Simulation summary

Crystal & Symmetry & System & Method & Electron mobility μ$_n$ in the solar cell [cm²/Vs] & Hole mobility in the cell [cm²/Vs] \\
\hline
monoclinic AlGaTeSe$_2$ & No. 9 & light: lamp, lifetime: 1, gap: HSE06, bands: semilocal & AMSET (on r2SCAN's bands) & 94.3 & 36.1 \\
monoclinic In$_3$Te$_4$Br & No. 9 & - & AMSET (on r2SCAN's bands) & 69.1 & 24.6 \\
In4Ga3P3Se6 & F222 & light: sun, lifetime: 1, gap: HSE06, bands: semilocal & AMSET (on r2SCAN's bands) & 312.4 & 35.4 \\
stannite-type SnMgCu$_2$S$_4$ & - & light: sun, lifetime: 1, gap: G0W0, bands: semilocal & AMSET (on r2SCAN's bands) & 516.9 & 41.5 \\
tetragonal AlGa$_5$In$_4$Cu$_{10}$S$_{20}$ & No. 82 & - & AMSET (on r2SCAN's bands) & 614.4 & 35.2 \\
RhPS & Pca21 & light: 405, lifetime: 1, gap: HSE06, bands: semilocal & AMSET (on r2SCAN's bands) & 351.5 & 315.3 \\
tetragonal silver zinc indium selenide (AgZn$_2$InSe$_4$) & No. 82 & light: sun, lifetime: 1, gap: HSE06, bands: hse06 & AMSET (on HSE06's bands) & 536.1 & 47.0 \\
hexagonal Te$_2$Se & No. 186 & - & AMSET (on r2SCAN's bands) & 214.7 & 76.1 \\
monoclinic barium copper sulfide (BaCu$_2$S$_2$) & No. 14 & - & AMSET (on r2SCAN's bands) & 44.2 & 10.3 \\
orthorhombic Sb$_2$SeS$_2$ & No. 62 & light: 638, lifetime: 1, gap: HSE06, bands: semilocal & AMSET (on r2SCAN's bands) & 31.6 & 27.1 \\
Mg2TeSe & P-4m2 & light: 405, lifetime: 1, gap: HSE06, bands: semilocal & AMSET (on r2SCAN's bands) & 154.5 & 27.0 \\
tetragonal bismuth magnesium telluride (Bi$_2$Mg$_8$Te$_5$) & No. 119 & - & AMSET (on r2SCAN's bands) & 344.7 & 98.9 \\
In13P11S3 & P3 & - & AMSET (on r2SCAN's bands) & 502.5 & 32.1 \\
orthorhombic MgSb$_2$S$_4$ & No. 55 & - & AMSET (on r2SCAN's bands) & 48.8 & 9.4 \\
orthorhombic GaSc$_2$Sr$_2$BaLiAs$_2$O$_5$ & No. 67 & - & AMSET (on r2SCAN's bands) & 13.6 & 14.1 \\
orthorhombic Ga$_5$As$_3$P$_2$ & No. 36 & - & AMSET (on r2SCAN's bands) & 1258.4 & 256.5 \\